| Formula | Space group | Case | Theory | Remark | Result | experiment |
|---|---|---|---|---|---|---|
| B20 MnSi | - | uniaxial strain ∥ [001]: +1.5% | PBEsol | - | calculated density 6.069 g/cm³; average distance from each atom to its closest neighbor 2.272 angstrom; minimum first-shell distance around Mn 2.272 angstrom; longest center-to-vertex distance in the Mn coordination polyhedron 2.779 angstrom; average transverse strain -0.334 % | unstrained MnSi (P213): density 5.9 g/cm³ (given as specific gravity) |
| In5GaAl2Sb8 | Cm | +2% biaxial strain in the (001) plane | PBEsol | - | calculated density 6.732 g/cm³; average distance from each atom to its closest neighbor 2.878 angstrom; minimum first-shell distance around Ga 2.758 angstrom; longest center-to-vertex distance in the Ga coordination polyhedron 3.842 angstrom; ε⊥ (normal to the (001) plane) -1.726 % | - |
| Y2SnN | P63/mmc | - | r2SCAN | - | calculated density 6.199 g/cm³; average distance from each atom to its closest neighbor 2.633 angstrom; cell parameter a 3.547 angstrom; cell parameter along the c axis 15.27 angstrom; mean bond length between the Y site and its 3 nearest neighbours 2.433 angstrom | - |
| NiCo6Ge | P-6m2 | - | PBEsol | - | calculated density 9.445 g/cm³; average distance from each atom to its closest neighbor 2.455 angstrom; cell parameter a 4.956 angstrom; cell parameter along the c axis 4.008 angstrom; mean bond length between the Ni site and its 12 nearest neighbours 2.468 angstrom | - |
| Co2AgAl | P4/mmm | - | PBEsol | - | calculated density 8.355 g/cm³; average distance from each atom to its closest neighbor 2.602 angstrom; cell parameter a 3.710 angstrom; cell parameter along the c axis 3.648 angstrom; mean bond length between the Ag site and its 12 nearest neighbours 2.609 angstrom | - |
| Pd5Cu | P-62m | - | PBEsol | - | calculated density 11.65 g/cm³; average distance from each atom to its closest neighbor 2.689 angstrom; cell parameter a 4.683 angstrom; cell parameter along the c axis 4.471 angstrom; mean bond length between the Cu site and its 12 nearest neighbours 2.710 angstrom | - |
| C12H6Te6 | C2/c | - | r2SCAN+D3(BJ) | - | calculated density 3.571 g/cm³; average distance from each atom to its closest neighbor 1.419 angstrom; cell parameter a 22.88 angstrom; cell parameter along the c axis 8.305 angstrom; ∠(a, c) of the conventional cell 100.8 °; average first-shell bond length around the Te site 2.125 angstrom | - |
| AgCuIn2Bi4 | P3m1 | - | r2SCAN | - | calculated density 9.342 g/cm³; average distance from each atom to its closest neighbor 2.931 angstrom; cell parameter a 4.516 angstrom; cell parameter along the c axis 12.45 angstrom; mean bond length between the Ag site and its 8 nearest neighbours 2.970 angstrom | - |
| MnCoAl4O8 | F-43m | - | r2SCAN | not the ground state | calculated density 4.300 g/cm³; average distance from each atom to its closest neighbor 1.926 angstrom; cell parameter a 8.145 angstrom; mean bond length between the Mn site and its 4 nearest neighbours 1.991 angstrom | - |
| Cd3PrBi2 | P-3m1 | - | PBEsol | - | calculated density 9.515 g/cm³; average distance from each atom to its closest neighbor 3.115 angstrom; cell parameter a 5.213 angstrom; cell parameter along the c axis 6.644 angstrom; average first-shell bond length around the Cd site 3.286 angstrom | - |
| BiNiO3 | R3m | - | r2SCAN | - | calculated density 9.058 g/cm³; average distance from each atom to its closest neighbor 1.976 angstrom; cell parameter a 5.428 angstrom; cell parameter along the c axis 6.805 angstrom; mean bond length between the Ni site and its 6 nearest neighbours 1.942 angstrom | - |
| Au4CoSn2S7 | C2 | - | HSE06 | not the ground state | calculated density 5.901 g/cm³; average distance from each atom to its closest neighbor 2.329 angstrom; cell parameter a 14.18 angstrom; lattice constant b 6.280 angstrom; cell parameter along the c axis 8.271 angstrom; ∠(a, c) of the conventional cell 91.17 ° | - |